Simulation summary

Crystal	Symmetry	Method	Energy of formation [eV/atom]
Co1 Fe2 Ni1	P4/mmm	DFT (r2SCAN)	-0.09